With r²SCAN ΔSCF on r²SCAN+rVV10 geometries, we obtain for a C atom (in C2H6Al; bonded to 3 H and Al; C-Al 1.96 Å) of the adsorbed product of the step O-H* + AlMe3 → O-AlMe2* + CH4 on hydroxylated m-HfO₂(1̄11) termination (per nm²: 2.3 terminal OH, 2.3 μ-OH, 2.3 H₂O) (coverage 0.76 per nm²) (remark: its lab check passed, but had no case like this; the product may have lower forms) a core-level C 1s binding energy (from the vacuum level of the adsorbate-free surface, calibrated to one measured line) of 288.04 eV.
Calculations on the band of the bend of OH bonded to Si (mixed with the motion of the slab's own bonds; Si-O stretch of OH bonded to Si; the lower in wavenumber of 2 such; 2 modes per cell) at the reacting site before the step O-HfCl3* + O → O-HfOCl2* + Cl (earlier: HfCl4 binds at O-H and loses Cl as HCl) on SiO₂(101) (α-cristobalite, 4.9 single silanols/nm²) (1.6 nm² cell) with rev-vdW-DF2 (remark: such values missed their lab check in r2SCAN+rVV10; less sure, as it couples to atoms that were held) yield a harmonic wavenumber (intensity-weighted mean) of 844 cm-1.